{"formula": "tetragonal EuPd2Si2 (europium palladium silicide)", "sg": "I4/mmm", "xc": "r²SCAN", "Pd quadrupolar coupling constant C_Q (absolute value) [MHz]": 17.8, "highest Pd NQR frequency [MHz]": 5.34, "EFG V_zz (Si) [×10²¹ V/m²]": 1.46, "η of the EFG at Si": 0.04}